With HISS, we obtain for a neutral vacant Se site in a sheet of PdSeO<sub>3</sub> (40-atom cell) (remark: doubtful) an ionization potential of 7.21 eV.